DFT results

Q: What does GGA-PBE give for Ir4Pd4GeSi7 (space group Pm)?
A: The formation energy per atom is -0.62 eV atom⁻¹.

Task: estimate the PBE+D3(BJ) result for MoWS2Se2 (space group P3m1).
Answer: formation energy per atom -0.80 eV atom⁻¹

Q: What does GGA-PBE give for ordered AlAs0.5Sb0.5 (space group P3m1)?
A: The formation energy per atom is -0.30 eV atom⁻¹.

Q: What does PET-MAD-S 1.6 (machine-learned potential) give for Ge5Si9 (space group Cm)?
A: The formation energy per atom is 0.00 eV atom⁻¹.

Q: What does r²SCAN give for PbSnP2 (space group R3m) (remark: doubtful: it includes the strain energy of another functional's geometry)?
A: The formation energy per atom is 0.03 eV atom⁻¹.

Q: What does GGA-PBE give for ordered Sn0.5Si0.5O2 (space group P21)?
A: The formation energy per atom is -1.98 eV atom⁻¹.

Q: What does PBE+U give for Sr6Mn3SnO14 (space group Amm2)?
A: The formation energy per atom is -2.62 eV atom⁻¹.

Q: What does GGA-PBEsol give for YLaSi2O7 (space group C2)?
A: The formation energy per atom is -3.31 eV atom⁻¹.

Task: estimate the GGA-PBE result for La2ScNbO7 (space group Ama2) (remark: doubtful: it includes the strain energy of another functional's geometry).
Answer: formation energy per atom -3.21 eV atom⁻¹

Q: What does GGA-PBE give for TiSiO4 (space group Cmmm)?
A: The formation energy per atom is -2.74 eV atom⁻¹.

Task: estimate the LAK result for Ba3ZrSn2O9 (space group P4/mmm) (remark: doubtful: it includes the strain energy of another functional's geometry).
Answer: formation energy per atom -2.91 eV atom⁻¹

Q: What does PET-MAD-S 1.6 (machine-learned potential) give for ordered GeS0.4Te0.6 (space group I4/mmm)?
A: The formation energy per atom is -0.02 eV atom⁻¹.

Q: What does LAK give for NbMoS2Se2 (space group P3m1) (remark: doubtful: it includes the strain energy of another functional's geometry)?
A: The formation energy per atom is -0.87 eV atom⁻¹.

Task: estimate the PBE+D3(BJ) result for Cd2SnO4 (space group Fd-3m) (remark: doubtful: it includes the strain energy of another functional's geometry).
Answer: formation energy per atom -1.16 eV atom⁻¹

Q: What does GGA-PBE give for HfNbSi2 (space group R-3m) (remark: doubtful: it includes the strain energy of another functional's geometry)?
A: The formation energy per atom is -0.39 eV atom⁻¹.

Task: estimate the GGA-PBEsol result for Cs2AgInCl6 double perovskite (space group Fm-3m).
Answer: formation energy per atom -1.45 eV atom⁻¹

Task: estimate the rev-vdW-DF2 result for GeBi4Te7 (space group P-3m1).
Answer: formation energy per atom -0.20 eV atom⁻¹
Experiment gives it a formation enthalpy of -191 kJ/mol.

Q: What does LAK give for modified-fluorite RuO2 (remark: doubtful: it includes the strain energy of another functional's geometry)?
A: The formation energy per atom is -1.25 eV atom⁻¹.
Experiment gives RuO2 (P42/mnm) a formation enthalpy of -1.054 eV/atom.

Q: What does PET-OMat-S (machine-learned potential) give for CuNi3Sn2Bi (space group Cm)?
A: The formation energy per atom is -0.03 eV atom⁻¹.

Q: What does PET-OMat-S (machine-learned potential) give for Cd3S2Se (space group I-4m2)?
A: The formation energy per atom is -0.64 eV atom⁻¹.

Q: What does GGA-PBEsol give for ordered Sc0.5Ga0.5N (space group Pna21)?
A: The formation energy per atom is -1.17 eV atom⁻¹.

Task: estimate the PBE+D4 result for CsP2BiSe6 (space group P21).
Answer: formation energy per atom -0.38 eV atom⁻¹

Task: estimate the rev-vdW-DF2 result for B2NP (space group P-6m2).
Answer: formation energy per atom 0.11 eV atom⁻¹

Q: What does GGA-PBE give for KNaMg2As2 (space group P4mm) (remark: doubtful: it includes the strain energy of another functional's geometry)?
A: The formation energy per atom is -0.62 eV atom⁻¹.